Simulation summary

| Compound | Symmetry | Case | Functional | Remark | Result | experiment |
|---|---|---|---|---|---|---|
| YCuSe₂ | P2₁/c, no. 14 | La dopant on an Y site, 1 in 8 | HISS | - | calculated widest DOS gap near the Fermi level EF 2.265 eV; calculated E_LUMO − E_HOMO 2.265 eV | - |
| Ga₄Al₃P₇ | I-4m2, no. 119 | Si dopant on a P site (site 3 of 4), 14.3% Si | HISS | doubtful | calculated widest DOS gap near the Fermi level EF 0.432 eV; net magnetic moment of the simulation cell (spin only) 0.333 Bohr magnetons; maximum local spin moment 0.158 Bohr magnetons | - |
| Pb5SnS6 | C2/m | neutral S-on-Pb antisite (site 1 of 3), 36-atom cell | HSE06 | - | calculated widest DOS gap near the Fermi level EF 0.906 eV; calculated E_LUMO − E_HOMO 0.906 eV | - |
| PbS | P6₃/mmc, no. 194 | - | HSE12 | - | calculated widest DOS gap near the Fermi level EF 0.491 eV; calculated E_LUMO − E_HOMO 0.491 eV | PbS (phase not stated): band gap 0.41 eV (bulk crystal) |